BeLiP (P4/nmm), uniaxial strain ∥ [001]: +1.5% by PET-OMAD-S (machine-learned potential) => strain energy 0.941 meV atom⁻¹, uniaxial tensile stress (negative in compression) 1.581 GPa
Al2BN3 (Cc), +2% equibiaxial strain in (100) by PBEsol => strain energy 12.07 meV atom⁻¹, mean biaxial stress (tension positive) 10.59 GPa